O_i in amorphous InGaZnO4 generated with a cooling rate of 270 K/ps, at a site where it rests at charge 0 as a peroxide ion, with O bonded to In at 2.15 Å, In at 2.21 Å, Zn at 2.36 Å, and O bonded to Zn at 1.99 Å, Zn at 2.12 Å, Fermi level at the conduction band minimum, against ½O2 by hybrid DFT (HSE06) (remark: a learned potential made the glass; not checked against measurements, and a related check on crystals missed; a single hole may be bound too weakly; one site in one model; a lower form of another sort isn't counted) => charged-state formation energy (q = -1) 0.34 eV
CH3C(O)CHC(CH2)O adsorbed on Si-terminated IrSi(011) (axes b < a < c) precovered with 15.3 Si per nm², 1.57 nm² cell by RPBE//rev-vdW-DF2 (remark: the same calculation in rev-vdW-DF2 missed its lab check on clean surfaces; the surface itself rearranges; an adsorbed state may be short-lived; the layer is metastable) => formation energy (gas-phase references: CH4, H2O, H2) 5.76 eV, ΔE_ads relative to the clean surface (positive = weaker adsorption) -0.22 eV
CH3C(O)CHC(CH2)O* on Al-terminated NiAl(100) by rev-vdW-DF2 (remark: this method missed its lab check) => formation energy (gas-phase references: CH4, H2O, H2) 1.42 eV
CH2CC adsorbed on Ir(100) by r²SCAN+rVV10//rev-vdW-DF2 (remark: the same calculation in rev-vdW-DF2 missed its lab check) => formation energy with CH4(g) and H2(g) as reference states 2.71 eV